Calculated properties

* ScBiTl2Te4 (P2/m, no. 10): r2SCAN+rVV10 hole mass 11° off the ab-plane normal 0.20 m_e, b-axis hole effective mass 0.37 m_e, m_h* (11° from a) 0.40 m_e
* TiNb(PO4)3 (R3c): r²SCAN valence-band hole effective mass within the ab plane 5.2 m_e, hole eff. mass (c direction) 5.2 m_e
* FrTaCl6 (C2/c): r2SCAN+rVV10 hole mass 18° off the ab-plane normal 5.1 m_e, b-axis hole effective mass 12 m_e, m_h* (18° from a) 13 m_e
* PbLiNaSe2 (C2/m, no. 12): r2SCAN+rVV10 b-axis hole effective mass 0.99 m_e, hole effective mass at 9° from [101] 1.2 m_e, hole effective mass at 25° from [10−1] 2.4 m_e
* FeSCl7 (P21/c, no. 14): r2SCAN+U+rVV10 b-axis hole effective mass 15 m_e, hole effective mass at 8° from [10−1] 16 m_e, hole mass 30° off the bc-plane normal 50 m_e
* LuBa2O3Br (P4/nmm, no. 129): r²SCAN valence-band hole effective mass within the ab plane 1.3 m_e
* Ni2Mn3Sb(PO4)6 (P1): r2SCAN+U hole effective mass at 21° from [10−1] 2.7 m_e, hole effective mass at 21° from [1−11] 2.9 m_e, hole mass m_h at 19° off the b-axis 4.3 m_e
* InLaS3 (Pnma, no. 62): r²SCAN b-axis hole effective mass 0.74 m_e, a-axis hole mass m_h,a 1.0 m_e, hole eff. mass (c direction) 18 m_e
* RhAgLi2Cl6 (R3, no. 146): r²SCAN valence-band hole effective mass within the ab plane 6.5 m_e, hole eff. mass (c direction) 6.2 m_e
* CoLu2BaO5 (Pnma, no. 62): r2SCAN+U a-axis hole mass m_h,a 19 m_e, b-axis hole effective mass 48 m_e
* InScZnTe3 (Cmcm, no. 63): r2SCAN+rVV10 b-axis hole effective mass 0.33 m_e, a-axis hole mass m_h,a 0.47 m_e, hole eff. mass (c direction) 0.97 m_e
* TlRbGeSeS2 (C2/m, no. 12): r2SCAN+rVV10 b-axis hole effective mass 0.37 m_e, m_h* (4° from a) 2.8 m_e, hole mass 4° off the ab-plane normal 7.9 m_e
* BiLaO3 (P21/m, no. 11): r²SCAN m_h* (17° from a) 2.5 m_e, hole mass 17° off the ab-plane normal 3.0 m_e, b-axis hole effective mass 7.8 m_e
* AuAgCs2H6 (I4/mmm, no. 139): r²SCAN valence-band hole effective mass within the ab plane 0.51 m_e, hole eff. mass (c direction) 1.8 m_e
* TaK2FrPo4 (I-42m, no. 121): r2SCAN+rVV10 valence-band hole effective mass within the ab plane 0.75 m_e, hole eff. mass (c direction) 0.63 m_e
* RbSnVBr6 (P312): r2SCAN+U+rVV10 valence-band hole effective mass within the ab plane 10 m_e